Crystal	System	Theory	Result
pair of neutral Cs and Au atoms in vacuum	lowest electronic state found, positive if the Au end is positive	scalar-relativistic r²SCAN	electric dipole moment at an internuclear distance of 0.4 Å -2.44 D; electric dipole moment at an internuclear distance of 0.45 Å -3.23 D; electric dipole moment at an internuclear distance of 0.5 Å -0.81 D; electric dipole moment at an internuclear distance of 0.6 Å -2.48 D; electric dipole moment at an internuclear distance of 0.7 Å -2.15 D; electric dipole moment at an internuclear distance of 0.8 Å 1.35 D
pair of neutral Cr and Lu atoms in vacuum	lowest electronic state found, positive if the Lu end is positive	scalar-relativistic r²SCAN	electric dipole moment at an internuclear distance of 1.3 Å -0.18 D; electric dipole moment at an internuclear distance of 1.4 Å 0.20 D; electric dipole moment at an internuclear distance of 1.5 Å 0.78 D; electric dipole moment at an internuclear distance of 1.6 Å 0.72 D; electric dipole moment at an internuclear distance of 1.8 Å 0.83 D; electric dipole moment at an internuclear distance of 2 Å 0.88 D
gaseous MoF5(NEt2)	-	PBE0-D3(BJ)	dipole moment 6.43 D; highest occupied molecular orbital (HOMO) energy -8.27 eV; calculated HOMO–LUMO gap 3.81 eV; ZPE correction to the electronic energy 397.7 kJ/mol; S°_298 493 J/(mol K); harmonic vibrational frequency of the most intense IR band 698 cm-1
gaseous HfH	name: hafnium monohydride	ωB97M-V without VV10//ωB97X-D3(BJ)	dipole moment 1.37 D